Calculated properties

V<sub>5</sub>Li<sub>6</sub>O<sub>12</sub> in P1 by r2SCAN+U shifted to the HSE06 gap → n (λ = 589 nm, E at 46° to c) 1.97, n (λ = 589 nm, E at 45° to c) 2.43, RI at 589 nm (vibration direction 27° from a) 3.09
C2H4N2O4 in P-1 by r2SCAN+rVV10 shifted to the HSE06 gap → refractive index n at 41° from [010] (λ = 589 nm) 1.40, n (λ = 589 nm, E at 19° to c) 1.73, RI at 589 nm (vibration direction 50° from a) 1.76
Te in P63mc by r2SCAN shifted to the HSE06 gap + spin-orbit coupling → n(E ⊥ c) at 589 nm 3.60, n<sub>c</sub>(589 nm) 4.84 [observed: Te (P3121): refractive index = 4.9 (single crystal, at 4000 nm, in the basal plane), refractive index = 6.372 (single crystal, at 4000 nm, along c, 298 K)]
V<sub>2</sub>CuBaO<sub>7</sub> in Pnma by r2SCAN shifted to the HSE06 gap → refractive index for 589 nm light polarised parallel to the a-axis 2.05, refractive index n along [010] at λ = 589 nm 2.04, n<sub>c</sub>(589 nm) 1.94
norrishite (K<sub>0.5</sub>Li<sub>0.5</sub>MnSi<sub>2</sub>O<sub>6</sub>) by r2SCAN+U shifted to the HSE06 gap → RI at 589 nm (vibration direction 32° from a) 1.62, n (λ = 589 nm, E at 24° to c) 1.73, refractive index n along [010] at λ = 589 nm 1.77 [observed: refractive index = 1.785 (norrishite 1M, single crystal, at 589 nm, greatest principal value)]
C<sub>12</sub>H<sub>12</sub>ClNO<sub>2</sub>S<sub>3</sub> in P-1 by r2SCAN+rVV10 shifted to the HSE06 gap → RI at 589 nm (vibration direction 42° from a) 1.59, RI at 589 nm (vibration direction 49° from a) 2.02, n (λ = 589 nm, E at 43° to c) 2.67
MnP4O12 in C2/c by r2SCAN+U shifted to the HSE06 gap → RI at 589 nm (vibration direction 54° from a) 1.85, refractive index n along [010] at λ = 589 nm 1.90, n (λ = 589 nm, E at 28° to c) 2.03
ZnBaOTe in P6<sub>3</sub>mc by r2SCAN+rVV10 shifted to the HSE06 gap → n(E ⊥ c) at 589 nm 2.68, n<sub>c</sub>(589 nm) 2.27
K3LiPtO4 in C2/c by r2SCAN shifted to the HSE06 gap → refractive index n along [010] at λ = 589 nm 1.91, n (λ = 589 nm, E at 10° to c) 2.01, RI at 589 nm (vibration direction 24° from a) 2.47
C<sub>2</sub>H<sub>3</sub>ON<sub>5</sub> in P2<sub>1</sub>/m by r2SCAN+rVV10 shifted to the HSE06 gap → refractive index n along [010] at λ = 589 nm 1.48, n<sub>c</sub>(589 nm) 1.85, index of refraction for 589 nm light polarized perpendicular to the bc-plane 1.91
PdNiLiF<sub>6</sub> in P4<sub>2</sub>nm by r2SCAN+U shifted to the HSE06 gap → n(E ⊥ c) at 589 nm 1.79, n<sub>c</sub>(589 nm) 1.81
Bi<sub>4</sub>B<sub>6</sub>O<sub>15</sub> in C2/c by r2SCAN shifted to the HSE06 gap + spin-orbit coupling → n (λ = 589 nm, E at 46° to c) 2.24, refractive index n along [010] at λ = 589 nm 2.25, RI at 589 nm (vibration direction 38° from a) 2.26
PaBaNaO<sub>4</sub> in Imma by r2SCAN shifted to the HSE06 gap → refractive index for 589 nm light polarised parallel to the a-axis 1.77, refractive index n along [010] at λ = 589 nm 1.88, n<sub>c</sub>(589 nm) 1.92
Ti<sub>4</sub>La<sub>3</sub>O<sub>12</sub> in Pnma by r2SCAN+U shifted to the HSE06 gap → refractive index for 589 nm light polarised parallel to the a-axis 2.10, refractive index n along [010] at λ = 589 nm 1.88, n<sub>c</sub>(589 nm) 2.13
Na2InCrO4 in P2/m by r2SCAN+U shifted to the HSE06 gap → index of refraction at 589 nm for light polarized perpendicular to the ab-plane 1.85, refractive index for 589 nm light polarised parallel to the a-axis 1.98, refractive index n along [010] at λ = 589 nm 1.98
γ-lithium iodate by r2SCAN shifted to the HSE06 gap → refractive index for 589 nm light polarised parallel to the a-axis 1.96, refractive index n along [010] at λ = 589 nm 1.96, n<sub>c</sub>(589 nm) 1.75 [observed: LiIO3 (P63): refractive index = 1.88 (single crystal, at 694 nm, in the basal plane, 293 K), refractive index = 1.73 (single crystal, at 694 nm, along c, 293 K)]
SrBaNBr in R3m by r2SCAN+rVV10 shifted to the HSE06 gap → n(E ⊥ c) at 589 nm 2.38, n<sub>c</sub>(589 nm) 2.33
Fe<sub>2</sub>GdBaO<sub>5</sub> in Pmma by r2SCAN+U shifted to the HSE06 gap → refractive index for 589 nm light polarised parallel to the a-axis 2.34, refractive index n along [010] at λ = 589 nm 2.30, n<sub>c</sub>(589 nm) 2.26
MoTaMgO<sub>6</sub> in P4<sub>2</sub>nm by r2SCAN+U shifted to the HSE06 gap → n(E ⊥ c) at 589 nm 2.59, n<sub>c</sub>(589 nm) 2.56
Np<sub>2</sub>NaF<sub>7</sub> in C2/m by r2SCAN shifted to the HSE06 gap → RI at 589 nm (vibration direction 46° from a) 1.57, refractive index n along [010] at λ = 589 nm 1.58, n (λ = 589 nm, E at 28° to c) 1.62
Ba4As2O in P21/m by r2SCAN+rVV10 shifted to the HSE06 gap → refractive index n along [010] at λ = 589 nm 3.29, n (λ = 589 nm, E at 8° to c) 3.37, refractive index at 589 nm for light polarized almost perpendicular to the bc plane 4.01
TaCoSrO<sub>5</sub> in C2/c by r2SCAN+U shifted to the HSE06 gap → n (λ = 589 nm, E at 24° to c) 2.08, RI at 589 nm (vibration direction 46° from a) 2.19, refractive index n along [010] at λ = 589 nm 2.19
orthorhombic barium metaplumbate by r2SCAN shifted to the HSE06 gap → refractive index for 589 nm light polarised parallel to the a-axis 2.31, refractive index n along [010] at λ = 589 nm 2.35, n<sub>c</sub>(589 nm) 2.37
Ta<sub>3</sub>YO<sub>9</sub> in Pnma by r2SCAN shifted to the HSE06 gap → refractive index for 589 nm light polarised parallel to the a-axis 2.21, refractive index n along [010] at λ = 589 nm 2.27, n<sub>c</sub>(589 nm) 2.18